Simulation summary

When Pb3CdSnS5 (space group R3m) is calculated with PET-OMat-S (machine-learned potential), the formation energy is -0.51 eV per atom.